{"compound": "Si-C bond-breaking step in wet etching of low-k SiCOH (modeled by the Si(OSiH3)3-CH3 cluster) by HF in water", "system": "3 additional explicit water molecules, 1 M etchant, direct pathway without adduct formation", "method": "ωB97M-V/C-PCM//B3LYP-D4", "remark": "this method missed its lab check; the change with temperature is unreliable", "log10 of the per-bond transition state theory rate in s⁻¹ at 80 °C in 1 M etchant": -15.7}
{"compound": "the aqueous cleavage of the Si-N bond of Si(NHSiH3)2F-NHSiH3 (a cluster model of silicon nitride) by water (helped by ethylenediamine)", "system": "3 further explicit waters, etchant at 1 mol/L, associative path", "method": "PBE0-D3(BJ)/SMD//B3LYP-D4", "remark": "this method missed its lab check; the change with temperature is unreliable; ωB97M-V's Si-N barriers are far below those from measured etch rates", "log10 of the per-bond transition state theory rate in s⁻¹ at 80 °C in 1 M etchant": 4.1}
{"compound": "aqueous-phase Si–O bond scission in the SiO2 cluster model SiF3-OSi(OH)3 by HF in the presence of H3PO4", "system": "associative reaction path, 1 M etchant as a preformed complex, 3 added explicit waters", "method": "r²SCAN-D4/SMD//B3LYP-D4", "remark": "this method missed its lab check; the change with temperature is unreliable", "log10(k_Eyring/s⁻¹) per bond at 80 °C with 1 mol/L pre-associated etchant": 7.1, "log10(k_Eyring/s⁻¹) per bond at 160 °C with 1 mol/L pre-associated etchant": 5.9}
{"compound": "reaction of GeF3–OGe(OH)3 (model compound for GeO2) with HF and the H3O⁺ ion that cleaves the Ge–O linkage in water", "system": "associative reaction path, 1 M etchant as a preformed complex, 3 added explicit waters", "method": "ωB97M-V/C-PCM//B3LYP-D4", "remark": "this method missed its lab check; the change with temperature is unreliable", "log10(k_Eyring/s⁻¹) per bond at 80 °C with 1 mol/L pre-associated etchant": 2.8}
{"compound": "Si-H bond oxidation by HO2⁻ in water (Si cluster model Si(SiH3)3-H)", "system": "extra explicit H2O: 3, etchant: 1 mol/L, reaction type: multistep oxidation", "method": "LC-ωPBE-D3(BJ)/SMD//B3LYP-D4", "remark": "this method missed its lab check; the change with temperature is unreliable", "log10 of the per-bond transition state theory rate in s⁻¹ at 80 °C in 1 M etchant": -5.6}
{"compound": "aqueous Si–N bond cleavage in Si(NHSiH3)2(NH2)-NHSiH3 (Si3N4 cluster model) by H2O with the assistance of H3PO4", "system": "associative attack at 1 molar etchant, with 3 more water molecules included explicitly", "method": "LC-ωPBE-D3(BJ)/SMD//B3LYP-D4", "remark": "this method missed its lab check; the change with temperature is unreliable; probably overstates the barrier, as another protonated group would leave first; another path, with a much lower barrier, may be taken instead; ωB97M-V's Si-N barriers are far below those from measured etch rates", "log10 of the per-bond transition state theory rate in s⁻¹ at 80 °C in 1 M etchant": 4.1, "log10 of the per-bond transition state theory rate in s⁻¹ at 160 °C in 1 M etchant": 5.7}
{"compound": "splitting by F⁻, with water as the solvent, of the Hf–N bond in the Hf(OH)3-NH2 cluster used to model the oxidised surface of a nitride of hafnium", "system": "3 additional explicit waters, etchant concentration 1 mol/L, via initial coordination of the entering group to the metal", "method": "PBE0-D3(BJ)/SMD//B3LYP-D4", "remark": "this method missed its lab check; the change with temperature is unreliable; the metal has fewer neighbors than in many solids, so may react far more easily than its film; the metal may hold too few waters; ωB97M-V's barriers on metals are below measured ones", "log10 of the per-bond transition state theory rate in s⁻¹ at 80 °C in 1 M etchant": 6.5}
{"compound": "Nb–O bond scission in NbO(OH)2-ONbO(OH)2, a molecular model of Nb2O5, via acidic hydrolysis with H3O⁺ in water", "system": "hydrolysis in 1 M etchant with 3 extra explicit solvent waters", "method": "ωB97M-V/C-PCM//B3LYP-D4", "remark": "this method missed its lab check; the change with temperature is unreliable; rough, as its top isn't a saddle; the metal has fewer neighbors than in many solids, so may react far more easily than its film; the metal may hold too few waters; ωB97M-V's barriers on metals are below measured ones; forms with a further bridge, which can be much lower, were left out", "log10 of the per-bond transition state theory rate in s⁻¹ at 80 °C in 1 M etchant": 1.8, "log10 of the per-bond transition state theory rate in s⁻¹ at 160 °C in 1 M etchant": 3.3}
{"compound": "reaction of Si(OH)3–N(CH3)2 (model compound for SiCN) with HF and the H3O⁺ ion that cleaves the Si–N linkage in water", "system": "associative reaction path, 1 M etchant as a preformed complex, 3 added explicit waters", "method": "r²SCAN-D4/SMD//B3LYP-D4", "remark": "this method missed its lab check; the change with temperature is unreliable; ωB97M-V's Si-N barriers are far below those from measured etch rates", "log10(k_Eyring/s⁻¹) per bond at 80 °C with 1 mol/L pre-associated etchant": 8.3}
{"compound": "aqueous Si–N bond cleavage in Si(NHSiH3)2F-NHSiH3 (Si3N4 cluster model) by H2O with the assistance of HF", "system": "associative attack at 1 molar etchant, with 3 more water molecules included explicitly", "method": "ωB97M-V/C-PCM//B3LYP-D4", "remark": "this method missed its lab check; the change with temperature is unreliable; ωB97M-V's Si-N barriers are far below those from measured etch rates", "log10 of the per-bond transition state theory rate in s⁻¹ at 80 °C in 1 M etchant": 0.9}
{"compound": "aqueous cleavage of the Si-O bond of SiF-O at a corner of the cube Si8O12, whose other corners bear H (a cluster model of SiO2) by water", "system": "associative pathway in pure water, 3 extra explicit H2O", "method": "LC-ωPBE-D3(BJ)/SMD//B3LYP-D4", "remark": "this method missed its lab check; the change with temperature is unreliable", "log₁₀(k_TST/s⁻¹) per bond (pure H₂O, 80 °C)": 2.5, "log₁₀(k_TST/s⁻¹) per bond (pure H₂O, 160 °C)": 2.8}
{"compound": "aqueous cleavage of the Si-O bond of SiH(SiH3)2-OH (a cluster model of silicon) by F⁻", "system": "associative attack at 1 molar etchant, with 3 more water molecules included explicitly", "method": "r²SCAN-D4/SMD//B3LYP-D4", "remark": "this method missed its lab check; the change with temperature is unreliable", "log10 of the per-bond transition state theory rate in s⁻¹ at 80 °C in 1 M etchant": 0.0}
{"compound": "borosilicate glass B-O scission by HF2⁻ (aqueous, cluster model B(OH)F-OSi(OH)3)", "system": "associative attack at 1 molar etchant, with 3 more water molecules included explicitly", "method": "PBE0-D3(BJ)/SMD//B3LYP-D4", "remark": "this method missed its lab check; the change with temperature is unreliable", "log10 of the per-bond transition state theory rate in s⁻¹ at 80 °C in 1 M etchant": 4.1}
{"compound": "Si–N bond cleavage by HF together with H3O⁺ in the silicon nitride cluster model Si(OH)2F-NHSiH3 in aqueous solution", "system": "associative reaction path, 1 M etchant as a preformed complex, 3 added explicit waters", "method": "r²SCAN-D4/SMD//B3LYP-D4", "remark": "this method missed its lab check; the change with temperature is unreliable; ωB97M-V's Si-N barriers are far below those from measured etch rates", "log10(k_Eyring/s⁻¹) per bond at 80 °C with 1 mol/L pre-associated etchant": 5.9}
{"compound": "Si–C cleavage reaction of Si(OH)3-CH2SiH3 (a cluster modeling SiC or SiCO) with H3PO4 in water", "system": "dissociative reaction path, 1 M etchant, 3 added explicit waters", "method": "ωB97M-V/C-PCM//B3LYP-D4", "remark": "this method missed its lab check; the change with temperature is unreliable", "log10 of the per-bond transition state theory rate in s⁻¹ at 80 °C in 1 M etchant": -10.7, "log10 of the per-bond transition state theory rate in s⁻¹ at 160 °C in 1 M etchant": -8.2}
{"compound": "the aqueous cleavage of the Si-H bond of SiH2F-H by OH⁻", "system": "3 further explicit waters, etchant at 1 mol/L, associative path", "method": "DLPNO-CCSD(T)/CBS//B3LYP-D4 plus ωB97M-V/SMD solvation", "remark": "this method missed its lab check; the change with temperature is unreliable", "log10 of the per-bond transition state theory rate in s⁻¹ at 80 °C in 1 M etchant": 3.6}
{"compound": "wet-etch step in which aqueous OH⁻ breaks the Ga-P bond of the GaP cluster model Ga(OH)2(H2O)-PH2", "system": "hydrolysis in 1 M etchant with 2 extra explicit solvent waters", "method": "r²SCAN-D4/SMD//B3LYP-D4", "remark": "this method missed its lab check; the change with temperature is unreliable; the metal has fewer neighbors than in many solids, so may react far more easily than its film; the metal may hold too few waters; ωB97M-V's barriers on metals are below measured ones", "log10 of the per-bond transition state theory rate in s⁻¹ at 80 °C in 1 M etchant": -1.0}
{"compound": "aqueous cleavage of the B-O bond of [B(OH)3-OH]⁻ by H2O2 (keeping its O-O bond)", "system": "dissociative reaction path, 1 M etchant, 3 added explicit waters", "method": "PBE0-D3(BJ)/SMD//B3LYP-D4", "remark": "this method missed its lab check; the change with temperature is unreliable", "log10 of the per-bond transition state theory rate in s⁻¹ at 80 °C in 1 M etchant": 4.9}
{"compound": "aqueous cleavage of the Si-Si bond of SiH(OH)-SiH2 in the ring SiH(OH)(SiH2)3 (a cluster model of amorphous silicon) by F⁻", "system": "associative attack at 1 molar etchant, with 3 more water molecules included explicitly", "method": "LC-ωPBE-D3(BJ)/SMD//B3LYP-D4", "remark": "this method missed its lab check; the change with temperature is unreliable", "log10 of the per-bond transition state theory rate in s⁻¹ at 80 °C in 1 M etchant": 4.7}
{"compound": "aqueous cleavage of the Si-H bond of Si(OSiH3)(SiH3)2-H (a cluster model of silicon's native oxide) by F⁻", "system": "associative attack at 1 molar etchant, with 3 more water molecules included explicitly", "method": "PBE0-D3(BJ)/SMD//B3LYP-D4", "remark": "this method missed its lab check; the change with temperature is unreliable", "log10 of the per-bond transition state theory rate in s⁻¹ at 80 °C in 1 M etchant": -0.8}
{"compound": "Si–N bond cleavage in SiH2(NH2)-NHSiH3 (a cluster model of H-rich nitride or polysilazane) by HF2⁻ in aqueous solution", "system": "associative attack at 1 molar etchant, with 3 more water molecules included explicitly", "method": "r²SCAN-D4/SMD//B3LYP-D4", "remark": "this method missed its lab check; the change with temperature is unreliable; probably overstates the barrier, as another protonated group would leave first; ωB97M-V's Si-N barriers are far below those from measured etch rates", "log10 of the per-bond transition state theory rate in s⁻¹ at 80 °C in 1 M etchant": 6.3}
{"compound": "the aqueous cleavage of the Si-N bond of Si(NH2)3-NHSiH3 (a cluster model of silicon nitride) by water (helped by NH3)", "system": "3 further explicit waters, etchant at 1 mol/L, associative path", "method": "LC-ωPBE-D3(BJ)/SMD//B3LYP-D4", "remark": "this method missed its lab check; the change with temperature is unreliable; ωB97M-V's Si-N barriers are far below those from measured etch rates", "log10 of the per-bond transition state theory rate in s⁻¹ at 80 °C in 1 M etchant": 1.2}
{"compound": "splitting of the Si–O linkage of SiF3-OSi(NH2)3 (a molecular model of silicon oxynitride) by HF acting with the H3O⁺ cation in aqueous media", "system": "associative reaction path, 1 M etchant as a preformed complex, 3 added explicit waters", "method": "r²SCAN-D4/SMD//B3LYP-D4", "remark": "this method missed its lab check; the change with temperature is unreliable", "log10(k_Eyring/s⁻¹) per bond at 80 °C with 1 mol/L pre-associated etchant": 7.6}
{"compound": "the aqueous cleavage of the Si-N bond of Si(NH2)2F-NHSiH3 (a cluster model of silicon nitride) by HF", "system": "3 further explicit waters, etchant at 1 mol/L, associative path", "method": "DLPNO-CCSD(T)/CBS//B3LYP-D4 plus ωB97M-V/SMD solvation", "remark": "this method missed its lab check; the change with temperature is unreliable; probably overstates the barrier, as another protonated group would leave first; another path, with a much lower barrier, may be taken instead; ωB97M-V's Si-N barriers are far below those from measured etch rates", "log10 of the per-bond transition state theory rate in s⁻¹ at 80 °C in 1 M etchant": 3.1}
{"compound": "aqueous Si-Si hydrolysis in SiGe modeled as the SiH(GeH3)2-SiH3 cluster", "system": "microsolvated by 3 additional waters, in pure water, direct adduct-free channel", "method": "ωB97M-V/C-PCM//B3LYP-D4", "remark": "this method missed its lab check; the change with temperature is unreliable", "log₁₀(k_TST/s⁻¹) per bond (pure H₂O, 80 °C)": -12.0, "log₁₀(k_TST/s⁻¹) per bond (pure H₂O, 160 °C)": -8.8}
{"compound": "Ge–Ge bond cleavage by water in the Ge cluster model GeF3-GeH3 in the aqueous phase", "system": "associative pathway in pure water, 3 extra explicit H2O", "method": "ωB97M-V/C-PCM//B3LYP-D4", "remark": "this method missed its lab check; the change with temperature is unreliable; ωB97M-V's barriers for Ge and SiGe are far above those from measured etch rates", "log₁₀(k_TST/s⁻¹) per bond (pure H₂O, 80 °C)": -17.6, "log₁₀(k_TST/s⁻¹) per bond (pure H₂O, 160 °C)": -13.7}
{"compound": "the aqueous oxidation of the Si-Si bond of Si(SiH3)F2-SiH3 (a cluster model of silicon) by ClO⁻", "system": "3 further explicit waters, etchant at 1 mol/L, multistep oxidation", "method": "LC-ωPBE-D3(BJ)/SMD//B3LYP-D4", "remark": "this method missed its lab check; the change with temperature is unreliable; rough, as its top isn't a saddle", "log10 of the per-bond transition state theory rate in s⁻¹ at 80 °C in 1 M etchant": 5.0}
{"compound": "Al-N bond-breaking step in wet etching of AlN (modeled by the Al(OH)2(H2O)-NHAl(OH)2(H2O) cluster) by liquid water", "system": "hydrolysis pathway, in pure water, 3 extra water molecules treated explicitly", "method": "r²SCAN-D4/SMD//B3LYP-D4", "remark": "this method missed its lab check; the change with temperature is unreliable; the metal has fewer neighbors than in many solids, so may react far more easily than its film; the metal may hold too few waters; ωB97M-V's barriers on metals are below measured ones; forms with a further bridge, which can be much lower, were left out", "log₁₀(k_TST/s⁻¹) per bond (pure H₂O, 80 °C)": 4.3, "log₁₀(k_TST/s⁻¹) per bond (pure H₂O, 160 °C)": 5.1}
{"compound": "aqueous cleavage of the Si-Cl bond of Si(OSiH3)(OH)2-Cl (a cluster model of SiO2 with leftover Cl) by HF", "system": "associative attack at 1 molar etchant, with 3 more water molecules included explicitly", "method": "ωB97M-V/C-PCM//B3LYP-D4", "remark": "this method missed its lab check; the change with temperature is unreliable", "log10 of the per-bond transition state theory rate in s⁻¹ at 80 °C in 1 M etchant": 4.3}
{"compound": "aqueous-phase Si–O bond scission in the SiO2 cluster model Si(OH)3-OSi(OH)3 by HF in the presence of HCl", "system": "associative reaction path, 1 M etchant as a preformed complex, 3 added explicit waters", "method": "LC-ωPBE-D3(BJ)/SMD//B3LYP-D4", "remark": "this method missed its lab check; the change with temperature is unreliable", "log10(k_Eyring/s⁻¹) per bond at 80 °C with 1 mol/L pre-associated etchant": 3.1}
{"compound": "aqueous oxidation of the Si-H bond of SiH(SiH3)2-H (a cluster model of silicon) by H2O2 with H3O⁺", "system": "3 more explicit waters, c(etchant) = 1 mol/L, etchant preassembled, oxidation in one step", "method": "LC-ωPBE-D3(BJ)/SMD//B3LYP-D4", "remark": "this method missed its lab check; the change with temperature is unreliable", "log10(k_Eyring/s⁻¹) per bond at 80 °C with 1 mol/L pre-associated etchant": -12.8}
{"compound": "Si-Sn bond-breaking step in wet etching of SiGeSn (modeled by the SiF3-SnH3 cluster) by liquid water", "system": "associative pathway in pure water, 3 extra explicit H2O", "method": "LC-ωPBE-D3(BJ)/SMD//B3LYP-D4", "remark": "this method missed its lab check; the change with temperature is unreliable", "log₁₀(k_TST/s⁻¹) per bond (pure H₂O, 80 °C)": 0.9, "log₁₀(k_TST/s⁻¹) per bond (pure H₂O, 160 °C)": 1.5}